AlCoRuHf (F4̄3m), on the lattice of HfRuIrAl
functional: GGA-PBEsol
net magnetization: 0.00 Bohr magnetons per atom

In3Al2P3Sb2 (R3m)
functional: HISS
average electron effective mass: 0.13 m_0

Al₃NiW₂ (R3̄m), on the lattice of Ta2NiAl3
functional: PET-OMat-S (machine-learned potential)
lowest optical-branch frequency at the BZ center (negative for an imaginary mode): 92.99 cm-1

NiSiO₃ (R3̄), on the lattice of NiGeO3
functional: HSE
calculated electronic band gap: 4.78 eV

CuNiBa₂ (R3m), on the lattice of Ba2PtCu
functional: r²SCAN
calculated electronic band gap: 0.00 eV

Cd₂Hg₂BeS₅ (Imm2)
functional: r²SCAN-L
hole eff. mass (directional harmonic avg.): 0.291 m_0

CuYP (P6̄2m)
functional: r²SCAN
formation energy from the elements: -0.89 eV/atom

B₄As₃P (Cm)
functional: HSE
volume per atom: 13.0 Å³ per atom

Ti3S2Se3Te (P3m1), +3.6% shear strain between [11-20] and [1-100]
functional: r²SCAN+rVV10
lowest optical-branch frequency at the BZ center (negative for an imaginary mode): 23.04 cm-1

Al₄RhW₃ (Cmmm)
functional: PET-OMat-S (machine-learned potential)
bulk modulus: 178 GPa

Cu₂MgS₂ (P3̄m1)
functional: HSE
volume per atom: 15.7 Å³ per atom

ordered CdBr₁.₅Cl₁.₅ (C2)
functional: DSH
calculated lowest direct bandgap: 5.825 eV

GaW₂C (P6₃/mmc), at 1.5 GPa
functional: MACE-MPA-0 (machine-learned potential)
lowest optical-branch frequency at the BZ center (negative for an imaginary mode): 54.09 cm-1

ordered Ga₀.₇₅Al₀.₂₅P₀.₅Sb₀.₅ (Cmm2), +4.5% uniaxial strain along [001], other dimensions held
functional: B3LYP
calculated electronic band gap: 0.83 eV

MoVN (P4/nmm)
functional: GGA-PBEsol
volume per atom: 10.8 Å³ per atom

Au₂V (I4/mmm)
functional: SCAN+rVV10
remark: not the ground state
net magnetization: 0.71 Bohr magnetons per atom

RuNi₃Nb₈ (C2/m)
functional: HSE
formation energy from the elements: -0.08 eV/atom

PtLaGe (P6₃/mmc)
functional: HSE
near-Fermi-level density of states (DOS, window half-width ≈ 0.2 eV): 0.835 states/eV per atom

ZnIrBa₂N (P4/mmm), -1% uniaxial strain along [110]
functional: HSE
volume per atom: 25.3 Å³ per atom

NiPtTi₂Ge₂ (R3m)
functional: AM05
remark: doubtful
average high-frequency dielectric constant: 21.22
n_avg (long-wavelength limit, mean over directions): 4.607

ordered K₀.₅Rb₁.₅PdH₂ (Amm2)
functional: MACE-MPA-0 (machine-learned potential)
volume per atom: 23.4 Å³ per atom

ordered MgPbS₀.₅Se₁.₅ (P3m1)
functional: r²SCAN
hole eff. mass (directional harmonic avg.): 1.070 m_0

CuLi₄NBr₂ (Immm)
functional: HISS
bulk modulus: 37 GPa

HfTeSe₂S₂ (P1̄)
functional: PET-MAD-S 1.6+D3(BJ) (machine-learned potential)
formation energy from the elements: -0.86 eV/atom